DFT results

| compound | symmetry | functional | result |
|---|---|---|---|
| Sn₂Pd₇SrP₂ | C2/m | DFT (r2SCAN) | mean Bader charge (Sr) 1.46 e; mean Bader charge (Pd) -0.33 e; mean Bader charge (Sn) 0.66 e; mean Bader charge (P) -0.25 e |
| Ti6RhTe2 | P-62m | DFT (r2SCAN) | mean Bader charge (Ti) 1.02 e; mean Bader charge (Rh) -2.54 e; mean Bader charge (Te) -1.78 e |
| Pd7ZnAs2 | I4/mmm | DFT (r2SCAN) | mean Bader charge (Pd) -0.13 e; mean Bader charge (Zn) 0.57 e; mean Bader charge (As) 0.16 e |
| Cd₃MgS₄ | P4̄3m | r2SCAN+rVV10 | mean Bader charge (Mg) 1.67 e; mean Bader charge (Cd) 0.93 e; mean Bader charge (S) -1.12 e |
| CoNi₂TeO₆ | R3 | r2SCAN+U | mean Bader charge (Ni) 1.34 e; mean Bader charge (Co) 1.45 e; mean Bader charge (Te) 3.36 e; mean Bader charge (O) -1.25 e |
| Ti₄AcCa₃O₁₂ | Pm | r2SCAN+U | mean Bader charge (Ca) 1.61 e; mean Bader charge (Ac) 2.26 e; mean Bader charge (Ti) 2.30 e; mean Bader charge (O) -1.36 e |
| SnIn₆Zn | C2/m | DFT (r2SCAN) | mean Bader charge (Zn) -0.08 e; mean Bader charge (In) 0.04 e; mean Bader charge (Sn) -0.14 e |
| Fr2LiYI6 | Fm-3m | r2SCAN+rVV10 | mean Bader charge (Fr) 0.85 e; mean Bader charge (Li) 0.91 e; mean Bader charge (Y) 1.97 e; mean Bader charge (I) -0.76 e |
| HfCs₂I₄Br₂ | C2/m | r2SCAN+rVV10 | mean Bader charge (Cs) 0.84 e; mean Bader charge (Hf) 2.18 e; mean Bader charge (I) -0.63 e; mean Bader charge (Br) -0.67 e |
| anticotunnite lithia | - | DFT (r2SCAN) | mean Bader charge (Li) 0.87 e; mean Bader charge (O) -1.74 e |
| In₂ZnBaGe | Imm2 | DFT (r2SCAN) | mean Bader charge (Ba) 1.26 e; mean Bader charge (Zn) -0.09 e; mean Bader charge (In) -0.16 e; mean Bader charge (Ge) -0.84 e |
| GdPt2InSi | P4/nmm | DFT (r2SCAN) | mean Bader charge (Gd) 1.74 e; mean Bader charge (Pt) -1.58 e; mean Bader charge (In) 0.32 e; mean Bader charge (Si) 1.10 e |
| K2Pu2Cl7 | Cmmm | r2SCAN+U | mean Bader charge (K) 0.88 e; mean Bader charge (Pu) 1.86 e; mean Bader charge (Cl) -0.78 e |
| PuNi3-type GdFe3 | R-3m | DFT (r2SCAN) | mean Bader charge (Gd) 1.26 e; mean Bader charge (Fe) -0.42 e |
| SnBi₃Ag₃S₈ | R3̄m | DFT (r2SCAN) | mean Bader charge (Ag) 0.51 e; mean Bader charge (Bi) 1.33 e; mean Bader charge (Sn) 1.68 e; mean Bader charge (S) -0.90 e |
| C₁₄H₁₀O₄Sn | P1̄ | r2SCAN+rVV10 | mean Bader charge (Sn) 1.43 e; mean Bader charge (H) 0.07 e; mean Bader charge (C) 0.20 e; mean Bader charge (O) -1.23 e |
| MoSc₅ | Cm | DFT (r2SCAN) | mean Bader charge (Sc) 0.68 e; mean Bader charge (Mo) -3.42 e |
| Ga₅Ir₄Ni | P4/mmm | DFT (r2SCAN) | mean Bader charge (Ni) -0.29 e; mean Bader charge (Ir) -0.90 e; mean Bader charge (Ga) 0.78 e |
| Rh₁₂VTi₃ | P4/mmm | DFT (r2SCAN) | mean Bader charge (Ti) 1.56 e; mean Bader charge (V) 1.30 e; mean Bader charge (Rh) -0.50 e |
| CaSrLi₂I₆ | R3 | r2SCAN+rVV10 | mean Bader charge (Li) 0.91 e; mean Bader charge (Sr) 1.55 e; mean Bader charge (Ca) 1.53 e; mean Bader charge (I) -0.82 e |
| titanium(IV) iodate (Ti(IO₃)₄) | P1̄ | DFT (r2SCAN) | mean Bader charge (Ti) 2.41 e; mean Bader charge (I) 2.75 e; mean Bader charge (O) -1.12 e |
| Mo₄Nd₂O₁₅ | P1̄ | DFT (r2SCAN) | mean Bader charge (Nd) 2.36 e; mean Bader charge (Mo) 2.78 e; mean Bader charge (O) -1.06 e |
| Al₆Ga₃Ag₂ | R3̄m | DFT (r2SCAN) | mean Bader charge (Ag) -0.75 e; mean Bader charge (Ga) -0.55 e; mean Bader charge (Al) 0.53 e |
| In₉Rh₄Mg₁₁ | Cmmm | DFT (r2SCAN) | mean Bader charge (Mg) 1.53 e; mean Bader charge (Rh) -1.99 e; mean Bader charge (In) -0.98 e |
| AuYSi | P6₃/mmc | DFT (r2SCAN) | mean Bader charge (Y) 1.82 e; mean Bader charge (Au) -1.62 e; mean Bader charge (Si) -0.20 e |
| InTbBa₂Se₅ | Cmc2₁ | r2SCAN+rVV10 | mean Bader charge (Ba) 1.46 e; mean Bader charge (Tb) 1.87 e; mean Bader charge (In) 1.10 e; mean Bader charge (Se) -1.18 e |
| Pd2AgGa8 | C2/m | DFT (r2SCAN) | mean Bader charge (Pd) -0.67 e; mean Bader charge (Ag) -0.14 e; mean Bader charge (Ga) 0.19 e |
| Pt₅Pd₅V₂ | C2/m | DFT (r2SCAN) | mean Bader charge (V) 1.41 e; mean Bader charge (Pd) -0.10 e; mean Bader charge (Pt) -0.46 e |
| CoLi₃H₆ | C2/m | DFT (r2SCAN) | mean Bader charge (Li) 0.89 e; mean Bader charge (Co) 0.40 e; mean Bader charge (H) -0.51 e |
| AlCuNb | I4mm | DFT (r2SCAN) | mean Bader charge (Nb) 0.42 e; mean Bader charge (Cu) -1.20 e; mean Bader charge (Al) 0.78 e |
| Sn₈ZnLa₄ | Pmm2 | DFT (r2SCAN) | mean Bader charge (La) 1.41 e; mean Bader charge (Zn) -0.22 e; mean Bader charge (Sn) -0.68 e |
| Pu₂CaTl₃S₆ | C2/m | r2SCAN+rVV10 | mean Bader charge (Tl) 0.60 e; mean Bader charge (Ca) 1.51 e; mean Bader charge (Pu) 1.90 e; mean Bader charge (S) -1.18 e |